formula, symmetry, theory, binding energy of the first direct exciton [eV], refractive index at λ = 589 nm from the Bethe–Salpeter equation
SrMgS2O8, R-3, HSE06+BSE, 1.136, 1.695